DFT results

According to r2SCAN + one-dimensional multiphonon theory with HSE06 coupling, a Cu–vacancy defect pair (Cu$_{Zn}$–V$_{Zn}$) in zinc oxide (total magnetic moment 2 μB for q = -1 and 1 μB for q = -2, metastable configuration at q = -1) (remark: from an extrapolated curve; such values missed their lab check badly, and real capture can be far faster) has a direct NMP hole capture cross section, 300 K, charge state -2 of 4.8e-15 cm².
According to DD-r2SCAN, a B–vacancy defect pair (B$_{Be}$–V$_{Be}$) in wurtzite beryllium oxide in P6$_{3}$mc (lowest-energy structure taken separately for each charge) (remark: not checked against measurements) has an acceptor ionization energy (0/-) of 3.11 eV, a rate of change with pressure of E$_{T}$ − E$_{V}$ for the (0/-1) level of 5 meV/GPa and a pressure derivative of the (0/-1) level depth below the conduction-band minimum of 46 meV/GPa.
According to DD-r2SCAN, C at the O position in bixbyite indium oxide (total magnetic moment 1 μB for q = +5 and 0 μB for q = +4, metastable configuration at q = +4) (remark: it has rearranged away from the named sites; one charge is never the lowest (negative U); the same atoms are lower as another defect; an unsure charge correction; from an extrapolated curve; such values missed their lab check) has a Franck–Condon relaxation energy in charge state +4 after a vertical transition from charge state +5 of 0.55 eV and a Huang–Rhys factor for lattice relaxation after the charge-state change +5 → +4, evaluated in charge state +4 of 24.
At the hybrid DFT (HSE06) level, a Ba–W defect pair (Ba$_{Hf}$–W$_{Hf}$) in monoclinic hafnium oxide in P2$_{1}$/c (lowest-energy structure taken separately for each charge) (remark: the supercell may bias an open shell's anisotropy; its two charges lie on unlike sites or axes; not checked against measurements) shows a (0/-1) charge transition level above the VBM at -1.5% hydrostatic volume change of 3.517 eV, a (0/-1) charge transition level above the VBM at +1.5% hydrostatic volume change of 3.388 eV, a Fermi level above E$_{V}$ at which the stable charge state changes between 0 and -1, with -2% biaxial strain in the (001) plane of 3.558 eV, a Fermi level above E$_{V}$ at which the stable charge state changes between 0 and -1, with +2% biaxial strain in the (001) plane of 3.463 eV, a CTL (0/-1) referenced to the valence band edge at -1% strain, uniaxial loading along [100] of 3.458 eV and a CTL (0/-1) referenced to the valence band edge at +1% strain, uniaxial loading along [100] of 3.415 eV.
According to optB88-vdW//rev-vdW-DF2, O$_{3}$* dissociation to O$_{2}$* and O* on the Rh(111) surface at a Cp precoverage of 1.3 nm⁻² (slab area 1.57 × 10⁻¹⁴ cm² per cell) (remark: the same calculation in rev-vdW-DF2 missed its lab check on clean surfaces' barriers; no saddle, as the path falls straight to the products; a reactant or product has no intact minimum) has a highest energy on the proposed pathway, referenced to products adsorbed on separate slabs of 2.23 eV and an apparent barrier along the proposed path, referenced to the gas-phase reactant of -3.25 eV.
At the r2SCAN+rVV10//rev-vdW-DF2 level, solid Co(hfac)2(H2O)2 (molecular crystal, space group C2/c, 2 formula units per primitive cell) (remark: the same calculation in rev-vdW-DF2 missed its lab check on differences between like compounds; the crystal has an imaginary mode) shows a static sublimation energy without vibrational contributions of 203.1 kJ mol⁻¹ and a subl. enthalpy (298 K) of 196.9 kJ mol⁻¹.
At the one-shot HSE06 on r2SCAN+rVV10 orbitals and geometries level, an unsupported (101) nanosheet comprising 6 cationic layers of t-Hf$_{0.5}$Zr$_{0.5}$O$_{2}$ (P42/nmc) ((hkl) relative to a 3.6 Å × 3.6 Å × 5.2 Å cell, planes alternately Hf and Zr, adsorbate-free, 1 Be on Hf sites with 1 V_O per 45 Å² cell, dopants one cation layer below the surface) (remark: not checked against measurements; the doped film is only metastable) shows a ΔE$_{sol}$ per Be, B4 BeO → m-HfO$_{2}$ of 1.240 eV per Be.
According to optB88-vdW//rev-vdW-DF2, the reaction CH* → C* + H* on Al/Cu-terminated θ-CuAl2(101) (remark: the same calculation in rev-vdW-DF2 missed its lab check) has a forward barrier E$_{a}$,fwd, referenced to the adsorbed reactant of 1.31 eV.
At the LAK on r2SCAN geometries level, an O atom (bonded to 1 In, 1 Ga and 2 Zn; 3.00 Å from the defect) at an O vacancy with one H 2.3 Å away (charge -1; as H on metal; the missing O was bonded to 1 In, 1 Ga and 1 Zn; the metals nearest to the vacant site are Ga at 1.6 Å, In at 1.8 Å, Zn at 2.6 Å, Zn at 2.9 Å and Ga at 3.4 Å) in amorphous In-Ga-Zn oxide (In:Ga:Zn = 2:1:1) (remark: such values missed their lab check; a learned potential made the glass; metals trap two of the electrons, and in HSE06 such forms are almost never as stable as charge +1; the sign means little, as η is near 1) shows a ¹⁷O NMR quadrupolar coupling parameter C_Q of -2.62 MHz.
At the r2SCAN + Landauer transport level, the C-decorated Σ3(111)/[1$\bar{1}$0] coherent twin GB in fcc-Ir (interstitially segregated, 5.21 solute atoms per square nanometre) (remark: this method missed its lab check on pure metals' clean boundaries; the solute hardly binds there; the solute's site lies off the boundary plane; may not be converged) shows an excess specific resistance relative to the clean boundary of 0.167 fΩ m², a Sharvin-corrected specific resistance of 0.265 fΩ m², a R̄ of 33.4 % and a Landauer conductance per unit area of 1.261 ×10¹⁵ S/m².
At the r2SCAN molecular dynamics level, the recoil ejection of AlCl from the surface of Cl-modified Al(100) (12.6 Cl nm⁻² added to the bare surface) (kick along the outward normal to the group fragment of 1 Al and 1 Cl as a whole with ligands that it shared with its neighbours, which has 4 Al-Al and 1 Cl-Al bonds to the surface and whose Al lies 3.74 Å below the highest atom, 1.27 nm² cell at 0 K, one trajectory after a recoil of 5.922 eV) shows a rise of the fragment of 1 Al and 1 Cl (at 113.7 fs) of 3.51 Å, a rise of the fragment of 1 Al and 1 Cl (at 135.8 fs) of 4.00 Å, a rise of the fragment of 1 Al and 1 Cl (at 161.96 fs) of 4.50 Å, a rise of the fragment of 1 Al and 1 Cl (at 200.39 fs) of 5.04 Å and a rise of the fragment of 1 Al and 1 Cl (at 247.09 fs) of 5.52 Å.
At the r2SCAN molecular dynamics level, the Sb PKA in cubic aluminum antimonide in F$\bar{4}$3m (primary knock-on atom with 4 bonds to Al, given 14.3 eV of kinetic energy along [0.32 -0.48 1], 26° from head-on with a bonded neighbor, aimed 1.2 Å wide of the Al atom 2.4 Å ahead, one 144-atom simulation at 0 K) shows an excess potential energy over the defect-free crystal at t = 863.39 fs of 8.03 eV and an excess potential energy over the defect-free crystal at t = 1291.92 fs of 6.86 eV.
At the DFT (r2SCAN) level, vacant Ga site near the interface of pseudomorphic Al$_{0.25}$Ga$_{0.75}$N on GaN(0001) (GaN side of interface 1, the Ga-face (0001) of GaN facing Al$_{0.25}$Ga$_{0.75}$N, 6.2 Å in, 4 N neighbours) (remark: one site in one model; a broken-symmetry spin state; the same calculation in HSE06 missed its lab check) shows an effective correlation energy U_eff at charge state 0 of 0.90 eV.
At the DFT-PBEsol level, the band of the symmetric Mo-O stretch of O bonded to C and two Mo (2 modes per cell) at the reacting site after the step Ru(dmbd)(CO)3 → Ru(dmbd)(CO)2* + CO* (dmbd = 2,3-dimethylbutadiene) on Mo(110) (clean) (computational cell 1.1 nm² in area) (remark: such values missed their lab check in r2SCAN+rVV10; the product may have lower forms) shows an ω$_{harm}$ (intensity-weighted mean) of 373 cm^-1.
At the transition-state theory on r2SCAN+rVV10 level, the reaction Si-C + H2S → Si-SH + H-C of one molecule with one Si-C bond in carbon-bridged OSG (SiCOH) with bridging CH$_{2}$:O = 1:3 (model Si$_{32}$C$_{16}$O$_{48}$H$_{32}$) (one bond chosen as representative, 1.86 Å long, coordination 2 O + 2 C at the attacked Si and 2 H + 2 Si at the leaving C, angles to the bond at that C 107°, 110°, 115°) (remark: not checked against measurements; the glass is a bond-switching model; no tunnelling or back reaction) shows a decadic logarithm of the kinetic prefactor in s⁻¹ with the zero-point vibrational term at 900 °C of 11.7.
According to DFT (r2SCAN), a substrate-free layer, 1.83 nm thick, parallel to the (112) plane of tetragonal diplatinum silicide in I4/mmm (conduction along [11$\bar{1}$] at 300 K, 9 atomic planes thick) (remark: not checked against measurements) has a width-normalised Sharvin conductance G$_{Sh}$/W of 12.2 G₀/nm, a conductance per unit cross-section in the ballistic limit of 0.514 ×10¹⁵ S/m², a ratio of ballistic conductance per cross-sectional area to that of the bulk of 0.639 and a σ/σ$_{bulk}$ (same constant τ) of 0.433.